Yb3Ga8 [Immm] by r²SCAN -> optical absorption per unit volume of a small spherical particle in water between 400 and 700 nm 13 μm²/μm³, optical absorption per unit volume of a small spherical particle in water between 700 and 1350 nm 6.0 μm²/μm³
MgZnIn [P63/mmc] by r²SCAN -> optical absorption per unit volume of a small spherical particle in water between 400 and 700 nm 5.7 μm²/μm³, optical absorption per unit volume of a small spherical particle in water between 700 and 1350 nm 1.3 μm²/μm³
indium telluride In5Te6 [C2/m] by r²SCAN+rVV10 -> optical absorption per unit volume of a small spherical particle in water between 400 and 700 nm 11 μm²/μm³, optical absorption per unit volume of a small spherical particle in water between 700 and 1350 nm 11 μm²/μm³
W2RhPt [Cmmm] by r²SCAN -> optical absorption per unit volume of a small spherical particle in water between 400 and 700 nm 8.7 μm²/μm³, optical absorption per unit volume of a small spherical particle in water between 700 and 1350 nm 3.6 μm²/μm³
Sc2NiZn [P4/mmm] by r²SCAN -> optical absorption per unit volume of a small spherical particle in water between 400 and 700 nm 19 μm²/μm³, optical absorption per unit volume of a small spherical particle in water between 700 and 1350 nm 10 μm²/μm³
rock-salt EuO by r²SCAN -> optical absorption per unit volume of a small spherical particle in water between 400 and 700 nm 27 μm²/μm³, optical absorption per unit volume of a small spherical particle in water between 700 and 1350 nm 11 μm²/μm³
Ta-Mo-Fe compound Ta3MoFe2 [P4/mmm] by r²SCAN -> optical absorption per unit volume of a small spherical particle in water between 400 and 700 nm 10 μm²/μm³, optical absorption per unit volume of a small spherical particle in water between 700 and 1350 nm 3.7 μm²/μm³
gold silicide Au5Si [P1] by r²SCAN -> optical absorption per unit volume of a small spherical particle in water between 400 and 700 nm 17 μm²/μm³, optical absorption per unit volume of a small spherical particle in water between 700 and 1350 nm 4.0 μm²/μm³
La2Ni2Si [Immm] by r²SCAN -> optical absorption per unit volume of a small spherical particle in water between 400 and 700 nm 15 μm²/μm³, optical absorption per unit volume of a small spherical particle in water between 700 and 1350 nm 4.3 μm²/μm³
lutetium gallium selenide Lu3GaSe2 [Immm] by r²SCAN -> optical absorption per unit volume of a small spherical particle in water between 400 and 700 nm 18 μm²/μm³, optical absorption per unit volume of a small spherical particle in water between 700 and 1350 nm 8.0 μm²/μm³
Ba-Pd-Au-Bi compound Ba2Pd4AuBi3 [P-4m2] by r²SCAN+rVV10 -> optical absorption per unit volume of a small spherical particle in water between 400 and 700 nm 24 μm²/μm³, optical absorption per unit volume of a small spherical particle in water between 700 and 1350 nm 9.0 μm²/μm³
europium iridium boride EuIr2B2 [Fddd] by r²SCAN -> optical absorption per unit volume of a small spherical particle in water between 400 and 700 nm 12 μm²/μm³, optical absorption per unit volume of a small spherical particle in water between 700 and 1350 nm 7.8 μm²/μm³
palladium silver arsenide Pd2AgAs [Cmcm] by r²SCAN -> optical absorption per unit volume of a small spherical particle in water between 400 and 700 nm 20 μm²/μm³, optical absorption per unit volume of a small spherical particle in water between 700 and 1350 nm 5.6 μm²/μm³
Th-Cu compound ThCu2 [P6/mmm] by r²SCAN -> optical absorption per unit volume of a small spherical particle in water between 400 and 700 nm 22 μm²/μm³, optical absorption per unit volume of a small spherical particle in water between 700 and 1350 nm 3.3 μm²/μm³
SrIrAl2 [Cmcm] by r²SCAN -> optical absorption per unit volume of a small spherical particle in water between 400 and 700 nm 29 μm²/μm³, optical absorption per unit volume of a small spherical particle in water between 700 and 1350 nm 6.4 μm²/μm³
T2-phase Nb5GeB2 by r²SCAN -> optical absorption per unit volume of a small spherical particle in water between 400 and 700 nm 12 μm²/μm³, optical absorption per unit volume of a small spherical particle in water between 700 and 1350 nm 4.2 μm²/μm³
CaCdPb [P-62m] by r²SCAN -> optical absorption per unit volume of a small spherical particle in water between 400 and 700 nm 12 μm²/μm³, optical absorption per unit volume of a small spherical particle in water between 700 and 1350 nm 2.4 μm²/μm³
Ca-Au-Sn compound Ca5Au2Sn [I4/mcm] by r²SCAN -> optical absorption per unit volume of a small spherical particle in water between 400 and 700 nm 31 μm²/μm³, optical absorption per unit volume of a small spherical particle in water between 700 and 1350 nm 9.2 μm²/μm³
Zr-Cu-Ga compound Zr2Cu2Ga [Immm] by r²SCAN -> optical absorption per unit volume of a small spherical particle in water between 400 and 700 nm 22 μm²/μm³, optical absorption per unit volume of a small spherical particle in water between 700 and 1350 nm 4.9 μm²/μm³
Ba2Pt6BSb [R-3m] by r²SCAN -> optical absorption per unit volume of a small spherical particle in water between 400 and 700 nm 21 μm²/μm³, optical absorption per unit volume of a small spherical particle in water between 700 and 1350 nm 5.3 μm²/μm³
lanthanum platinum sulfide La2PtS [R-3m] by r²SCAN+rVV10 -> optical absorption per unit volume of a small spherical particle in water between 400 and 700 nm 12 μm²/μm³, optical absorption per unit volume of a small spherical particle in water between 700 and 1350 nm 14 μm²/μm³
V-Rh compound V8Rh [I4/mmm] by r²SCAN -> optical absorption per unit volume of a small spherical particle in water between 400 and 700 nm 10 μm²/μm³, optical absorption per unit volume of a small spherical particle in water between 700 and 1350 nm 3.8 μm²/μm³
Zr-Zn-Ga compound Zr2Zn2Ga [Cmmm] by r²SCAN -> optical absorption per unit volume of a small spherical particle in water between 400 and 700 nm 14 μm²/μm³, optical absorption per unit volume of a small spherical particle in water between 700 and 1350 nm 5.6 μm²/μm³
Ba2CuIn4Ga3 [P-4m2] by r²SCAN -> optical absorption per unit volume of a small spherical particle in water between 400 and 700 nm 13 μm²/μm³, optical absorption per unit volume of a small spherical particle in water between 700 and 1350 nm 5.5 μm²/μm³
barium silver nitride Ba4Ag2N [I4/mmm] by r²SCAN -> optical absorption per unit volume of a small spherical particle in water between 400 and 700 nm 25 μm²/μm³, optical absorption per unit volume of a small spherical particle in water between 700 and 1350 nm 16 μm²/μm³
Ag-In compound Ag8In [I4/mmm] by r²SCAN -> optical absorption per unit volume of a small spherical particle in water between 400 and 700 nm 34 μm²/μm³, optical absorption per unit volume of a small spherical particle in water between 700 and 1350 nm 0.73 μm²/μm³
ScAu2In [Fm-3m] by r²SCAN -> optical absorption per unit volume of a small spherical particle in water between 400 and 700 nm 22 μm²/μm³, optical absorption per unit volume of a small spherical particle in water between 700 and 1350 nm 3.8 μm²/μm³
indium titanium sulfide InTi4S8 [R-3m] by r²SCAN -> optical absorption per unit volume of a small spherical particle in water between 400 and 700 nm 18 μm²/μm³, optical absorption per unit volume of a small spherical particle in water between 700 and 1350 nm 7.7 μm²/μm³
Lu-Sn compound Lu5Sn3 [P6_3/mcm] by r²SCAN -> optical absorption per unit volume of a small spherical particle in water between 400 and 700 nm 15 μm²/μm³, optical absorption per unit volume of a small spherical particle in water between 700 and 1350 nm 4.5 μm²/μm³
SmNiB4 [I4/mmm] by r²SCAN -> optical absorption per unit volume of a small spherical particle in water between 400 and 700 nm 18 μm²/μm³, optical absorption per unit volume of a small spherical particle in water between 700 and 1350 nm 5.9 μm²/μm³
Y-Ag-Au-In compound Y3AgAu2In3 [P-62m] by r²SCAN -> optical absorption per unit volume of a small spherical particle in water between 400 and 700 nm 15 μm²/μm³, optical absorption per unit volume of a small spherical particle in water between 700 and 1350 nm 3.9 μm²/μm³
Y5NS5 [C2/m] by r²SCAN -> optical absorption per unit volume of a small spherical particle in water between 400 and 700 nm 7.5 μm²/μm³, optical absorption per unit volume of a small spherical particle in water between 700 and 1350 nm 28 μm²/μm³